{"compound": "oxygen at the coincidence-lattice interface between Ru(0001) and the Si-terminated (111) face of cubic 3C-SiC", "system": "one solute per 0.76 nm² of interface, lattice-matched at 4:3 surface cells with a 30° twist, mismatch strain of 1.4% and 1.4% taken up by SiC", "method": "PBEsol", "remark": "not checked against measurements; an idealized interface, with no sites tried inside the SiC", "E_seg at the most stable segregation site, relative to an interstitial site in bulk Ru (negative if bound) [eV]": -2.62}
{"compound": "aqueous conversion of [Cu(C2H6O2)(H2O)5]²⁺ (octahedral, doublet, ligand bound by 1 alcohol OH, protonated at alcohol O and coordinated alcohol O) to [Cu(C2H6O2)(H2O)4]²⁺ (square pyramidal, doublet, ligand bound by 1 alcohol OH, protonated at alcohol O and coordinated alcohol O)", "system": "balanced by liquid water; ligand, in any protonation state: ethylene glycol", "method": "PBE0-D3(BJ)/SMD//B3LYP-D4 with no outer waters", "remark": "not checked against measurements", "standard Gibbs energy change (ΔG°, 25 °C) [kJ/mol]": 10.2}
{"compound": "RuAl", "space_group": "Pm3̄m, No. 221", "system": "uniaxial tension along [111] superimposed on a constant hydrostatic pressure of 8 GPa, other stress components relaxed, stress and strain relative to the hydrostatic state", "method": "r2SCAN", "remark": "run without spin, though a magnetic state lies lower at the highest stress; past the first instability in r2SCAN", "transverse strain perpendicular to the loading direction and to [11̄0] at 30% tensile strain [%]": -7.5}
{"compound": "threefold-coordinated Si atom bonded to one Ge, one O and one Si near the interface of SiO₂ with Si₀.₅Ge₀.₅(001) pseudomorphically strained to Si", "system": "0.7 Å into the Si0.5Ge0.5 from interface 2, total charge +1, reaction: among the atoms of Si-H + H in a bond of the channel, a step that breaks Si-H and Si-H and forms Si-Si and H-H", "method": "HISS", "remark": "one path at one site in one model; the H2 is bound to the site; the same calculation in HSE06 missed its lab check", "reaction energy (negative = exothermic) [eV]": 0.47}
{"compound": "amorphous In-Zn oxide (In:Zn = 5:1)", "system": "O atom (bonded to 4 In at 2.11 to 2.29 Å), defect-free, quenched sample 2", "method": "LAK on r2SCAN geometries", "remark": "such values missed their lab check; a learned potential made the glass", "electric quadrupole coupling constant C_Q of the O-17 nucleus [MHz]": 2.94}
{"compound": "Al(CH₃CH(CH₂)CH₃)2I/γ-TiAl(110) (Al-terminated)", "method": "rev-vdW-DF2", "remark": "this method missed its lab check; some starts fell apart, so it may be short-lived", "binding energy to the surface (negative if bound) [eV]": -1.55, "formation energy relative to Al(s), CH₄(g), HI(g) and H₂(g) [eV]": 2.56}
{"compound": "CH adsorbate layer on the Si termination of C49-TiSi₂(021) (axis convention a < c < b)", "system": "surface cell area 1.36 nm²", "method": "optB88-vdW//rev-vdW-DF2", "remark": "not checked against measurements", "mean energy of formation per adsorbate from CH₄(g) and H₂(g) at 0.7 per nm² [eV]": 0.67, "mean energy of formation per adsorbate from CH₄(g) and H₂(g) at 2.2 per nm² [eV]": 0.61, "mean energy of formation per adsorbate from CH₄(g) and H₂(g) at 3.7 per nm² [eV]": 0.61, "mean energy of formation per adsorbate from CH₄(g) and H₂(g) at 4.4 per nm² [eV]": 0.78, "mean energy of formation per adsorbate from CH₄(g) and H₂(g) at 5.9 per nm² [eV]": 1.04, "mean energy of formation per adsorbate from CH₄(g) and H₂(g) at 7.4 per nm² [eV]": 1.23}
{"compound": "Ta-for-Zr substitution in a freestanding 1T-phase ZrS₂ monolayer", "method": "r2SCAN+rVV10", "remark": "such values missed their lab check", "ε(1−/2−) − Ev [eV]": 1.97, "Ec − ε(1−/2−) [eV]": -0.44, "absolute (-1/-2) transition level (vacuum level = 0) [eV]": -4.83}
{"compound": "AlCl3 adsorbed on graphite(0001)", "system": "coverage 0.77 per nm², intact", "method": "r2SCAN+rVV10", "remark": "not checked against measurements", "energy of adsorption from half an isolated Al₂Cl₆ molecule [eV]": 0.15}
{"compound": "L12 Al₃Sc", "space_group": "Pm3̄m, No. 221", "system": "DFT-r2SCAN optimised crystal structure", "method": "LAK + Boltzmann transport with a constant mean free path", "remark": "not checked against measurements", "three-axis-averaged transverse orbital Δρ/ρ(0) at Bℓ = 100 T nm (ℓ the mean free path) [%]": 0.44, "three-axis-averaged transverse orbital Δρ/ρ(0) at Bℓ = 1000 T nm (ℓ the mean free path) [%]": 19, "orbital contribution to the longitudinal magnetoresistance at Bλ = 100 T nm, averaged over x, y and z [%]": 0.29, "orbital contribution to the longitudinal magnetoresistance at Bλ = 1000 T nm, averaged over x, y and z [%]": 12}
{"compound": "layer-ordered wurtzite GaN with Sc on 25% of cation sites, all in every second (0001) cation layer", "system": "unstressed, Ga₃₆Sc₁₂N₄₈ simulation cell, polarization switching of 48 f.u. along the lowest unconstrained path identified", "method": "r2SCAN+rVV10", "volume per cation at the transition state [Å³]": 24.58, "saddle-point c/a ratio": 1.617, "calculated energy band gap (at the transition state) [eV]": 2.28}
{"compound": "amorphous In-Ga oxide (In:Ga = 3:1)", "system": "In atom (neighbours O at 2.08, 2.16, 2.22, 2.24 and 2.31 Å; H at 1.96 Å; nearest metal In at 3.04 Å; 1.96 Å from the defect) at an O vacancy holding one H (charge +1; as H on metal; the missing O was bonded to 3 In and 1 Ga; nearest metals In at 2.0 Å, In at 2.2 Å, In at 2.3 Å, Ga at 2.9 Å and In at 3.7 Å)", "method": "LAK ΔSCF on r2SCAN geometries", "remark": "not checked against measurements; a learned potential made the glass; without the cell's charged background, about 0.2 eV higher per unit of positive charge", "In 3d BE shift vs. mean In BE of the defect-free film [eV]": 0.14}
{"compound": "Ba₃Ga₂Al₃", "space_group": "P6₃/mmc, No. 194", "system": "DFT-r2SCAN optimised crystal structure", "method": "PBEsol + Boltzmann transport with a constant mean free path", "remark": "not checked against measurements", "three-axis-averaged transverse orbital Δρ/ρ(0) at Bℓ = 100 T nm (ℓ the mean free path) [%]": 2.4, "three-axis-averaged transverse orbital Δρ/ρ(0) at Bℓ = 1000 T nm (ℓ the mean free path) [%]": 50, "orbital contribution to the longitudinal magnetoresistance at Bλ = 100 T nm, averaged over x, y and z [%]": 1.1, "orbital contribution to the longitudinal magnetoresistance at Bλ = 1000 T nm, averaged over x, y and z [%]": 16}
{"compound": "atomic Co adsorbed on Si-terminated CoSi2(111)", "method": "optB88-vdW//rev-vdW-DF2", "remark": "the same calculation in rev-vdW-DF2 missed its lab check", "formation energy relative to Co(s) [eV]": -0.21}
{"compound": "the reaction CH2* → CH* + H* on Ni/Si-terminated NiSi(010) (axes b < a < c)", "method": "harmonic transition-state theory on RPBE//rev-vdW-DF2", "log10 kf(200 °C) in s⁻¹": 4.4, "log10 kf(300 °C) in s⁻¹": 5.9, "log10 kf(400 °C) in s⁻¹": 7.0, "common logarithm of the rate constant of the back reaction in s⁻¹ per site, at 300 °C and unit coverages": 7.7}
{"compound": "hydroxylated α-cristobalite SiO₂(101) with 4.9 single silanols per nm²", "system": "reaction O-WCl4* + AlHMe2 → O-WHCl3* + AlMe2Cl (ligand swap with a co-reactant; following O-H* + WCl5 → O-WCl4* + HCl; the grafted W is bonded to one O and one OH of the surface), 1.63 nm² surface cell", "method": "HSE06-D3(BJ)//r2SCAN+rVV10", "remark": "not checked against measurements", "E_ads of the unreacted molecule (negative = bound) [eV]": -1.79, "overall reaction energy, from separated reactants to separated products [eV]": -0.85, "E(separated products, best site found) − E(separated reactants) [eV]": -0.76, "E_rxn with the gaseous product still adsorbed, relative to the separated reactants [eV]": -2.00, "ΔE_des of the gaseous product [eV]": 1.15}
{"compound": "Rh substituting for Al at the Σ3 (112)[11̄0] symmetric tilt grain boundary in RhAl with the CsCl structure", "system": "one antisite atom per 0.87 nm²", "method": "r2SCAN", "remark": "not checked against measurements", "impurity segregation energy at the most favourable site with respect to a substitutional lattice site in bulk RhAl (negative = exothermic) [eV]": -0.99}
{"compound": "Rh", "space_group": "Fm-3m", "system": "free-standing 0.83 nm diameter [100] nanowire, 15 atoms per repeat", "method": "r2SCAN", "remark": "magnetic here, unlike the bulk, perhaps spuriously; functionals differ widely on its moments; a lower magnetic state may have been missed", "electronic density of states at the Fermi energy, N(EF) [states/(eV atom)]": 1.23}
{"compound": "intermediate in the aqueous oxidation of the Si-H bond of Si(SiH3)3-H (a cluster model of silicon) by ClO⁻", "system": "3 further explicit waters, etchant at 1 mol/L, multistep oxidation; at this point: adduct", "method": "ωB97M-V/SMD//B3LYP-D4", "bond order (Wiberg) of the Si–H linkage to the departing fragment": 0.89, "intrinsic atomic orbital partial charge on the central silicon atom [e]": 0.32, "IAO atomic charge on the departing H atom [e]": -0.15, "new-bond Si–O Wiberg index": 0.33}
{"compound": "OH-covered Cu₂O(100) (5.6 bridging OH per nm²), a model for native Cu oxide", "system": "inhibitor layer of (dimethylamino)trimethylsilane (bound by SiMe3(NMe2) + H* → SiC3H9* + C2H7N), surface cell area 1.43 nm², 0.7 molecules nm⁻²", "method": "r2SCAN+rVV10", "mean surface-adsorbate Si-O bond length [Å]": 1.65, "average Bader partial charge of the largest surface-bound fragment of a molecule [e]": 0.82, "inhibitor-induced change in the dipole moment of the cell, relative to the uninhibited surface, positive if its positive end points away from the surface [e Å]": 0.09}
{"compound": "zinc blende Al₀.₆₇Sc₀.₃₃N doped with 4.17% La on the cation sites", "system": "relaxed lattice parameters and positions (zero stress), one Al₃₀Sc₁₆La₂N₄₈ SQS, no configurational averaging", "method": "r2SCAN+rVV10", "effective coordination number of nitrogen": 3.7, "average bond length of N [Å]": 1.961}
{"compound": "clean Mo(110)", "system": "Mo(CO)6 adsorbed on a full inhibitor layer of trimethoxy(phenyl)silane (bound by SiPh(OMe)3 → SiC9H13O3* + ½ H2; 1.3 per nm²), less one molecule per cell,, 1.54 nm² supercell", "method": "transition-state theory on optB88-vdW//r2SCAN+rVV10", "remark": "not checked against measurements; the adsorbed molecule has taken so much charge that it has all but reacted; with estimated vibrations", "Arrhenius parameter Ea of molecular desorption at 250 °C [eV]": 4.70, "base-10 logarithm of the rate constant for desorption of the intact molecule in s⁻¹ at 150 °C": -35.5, "base-10 logarithm of the rate constant for desorption of the intact molecule in s⁻¹ at 250 °C": -24.8, "base-10 logarithm of the rate constant for desorption of the intact molecule in s⁻¹ at 350 °C": -17.5}
{"compound": "a free-standing (110) film of 2 cation layers cut from non-polar orthorhombic (Pbcn) Hf0.5Zr0.5O2", "system": "indexed on a 5.0 × 5.7 × 5.2 Å cell, Hf and Zr in alternate planes, bare", "method": "LDA on r2SCAN+rVV10 geometries", "remark": "not checked against measurements", "ΔE_bulk of the parent phase relative to the m-phase (P21/c) [meV per cation]": 194.3}
{"compound": "amorphous 2:1:2 indium-gallium-zinc oxide", "system": "O atom (bonded to 3 In and 1 Zn; 2.60 Å from the defect) at an O vacancy holding one H (charge -1; as H on metal; the missing O was bonded to 3 In and 1 Ga; nearest metals Ga at 1.6 Å, In at 2.2 Å, In at 2.4 Å, In at 2.5 Å and Ga at 3.4 Å)", "method": "r2SCAN", "remark": "not checked against measurements; a learned potential made the glass; the structure isn't a minimum in HSE06; it may ionize in a larger cell; metals trap two of the electrons, and in HSE06 such forms are almost never as stable as charge +1; without the cell's charged background, about 0.2 eV higher per unit of positive charge; with the core hole its sign may differ", "initial-state chemical shift of the O 1s binding energy from its mean in the defect-free film [eV]": 0.15, "O 1s binding energy shift without final-state effects, relative to the same atom in the absence of the defect [eV]": -0.01}
{"compound": "hydroxylated monoclinic HfO2(-111), with 2.3 terminal OH and 2.3 bridging OH per nm²", "system": "band of the bend of OH bonded to two Hf (the 4th highest in wavenumber of 4 such; one mode per cell) at the reacting site before the step (O)2HfCl2* + H2O → (O)2HfCl(OH)* + HCl (earlier: HfCl4 binds at O-H and loses Cl as HCl, then the grafted group loses Cl as HCl to another O-H), 1.3 nm² cell", "method": "rev-vdW-DF2", "remark": "not checked against measurements", "absolute IR intensity A per cell (E-field perpendicular to the surface) [km/mol]": 1.5}
{"compound": "amorphous TiO2 with 4.1 OH per nm²", "system": "(benzene)(1,3-cyclohexadiene)ruthenium adsorbed, 1.46 nm² cell", "method": "HSE06-D3(BJ)//r2SCAN+rVV10", "remark": "not checked against measurements; one patch of a glass that a learned potential made", "adsorption energy for molecular (undissociated) adsorption, negative if favorable [eV]": -1.31}
{"compound": "gaseous IrH⁺", "system": "quartet, cation of: iridium monohydride", "method": "ωB97X-D3(BJ)", "zero-point vibrational energy (ZPVE) [eV]": 0.143, "harmonic wave number ν̃_harm [cm-1]": 2312}
{"compound": "α-Al₂O₃", "space_group": "R3̄c, No. 167", "system": "C_O, q = +3, S = 1/2, approximately C1 symmetry", "method": "r2SCAN on HSE06 geometries", "spin population summed over all Al atoms [electrons]": 0.10, "spin population summed over all C atoms [electrons]": 0.61, "spin population summed over all O atoms [electrons]": 0.29}
{"compound": "reaction Ti(N(CH3)2)2(HCl)(NH)Cl* → Ti(N(CH3)2)2(NH)Cl* + HCl* on N/Ti-terminated TiN(100)", "method": "harmonic transition-state theory on rev-vdW-DF2", "remark": "this method missed its lab check on barriers; freeing the products takes more than this barrier; only an estimate, as no saddle converged; a reactant or product has no intact minimum", "log10 kf(200 °C) in s⁻¹": 10.7, "log10 kf(300 °C) in s⁻¹": 11.1, "log10 kf(400 °C) in s⁻¹": 11.3}
{"compound": "GaP", "system": "Zn_Ga-O_P, μ_tot(q = -1) = 1 μB, μ_tot(q = -2) = 0 μB", "method": "DD-r2SCAN", "remark": "one charge is never the lowest (negative U); the pair isn't bound at some charges; one vibration describes it poorly; from an extrapolated curve; such barriers missed their lab check, and real ones can be far lower", "classical hole capture barrier at charge -2 from the configuration coordinate diagram [eV]": 0.55}
{"compound": "Al substituting for Ni at the coincidence interface of NiAl(110) with two sheets of graphene", "system": "1 antisite per 1.04 nm² of interface, 9:20 coincidence of surface cells, twist angle 30°, in-plane strains of 0.8% and -1.2% in graphene", "method": "r2SCAN+rVV10", "remark": "not checked against measurements; an idealized interface, with no sites tried inside the graphene", "impurity segregation energy at the most favourable site with respect to a substitutional lattice site in bulk NiAl (negative = exothermic) [eV]": -1.27}
{"compound": "a Ti vacancy in a stack of monoclinic HfO2(010) between TiN(001) electrodes with 3.7 more O per nm²", "system": "4.2 Å inside the electrode from interface 1, at a site bonded to 6 N, 9.4×10¹³ per cm²", "method": "HSE06", "remark": "one site in one model; a hybrid's energy for a metal is a doubtful reference; not checked against measurements", "formation energy at the electrode's Fermi level (against hcp Ti) [eV]": 2.81}